Simulation summary

amorphous SiO2 with 4.1 OH per 100 Å² of surface, reaction OH* + Hacac → acac* + H2O (Hacac = acetylacetone (enol)), A = 1.45 nm² per cell / r2SCAN+rVV10 (remark: one patch of a glass that a learned potential made; the slab has a lower form) / interatomic distance across the newly formed Si–O bond in the relaxed product 1.64 Å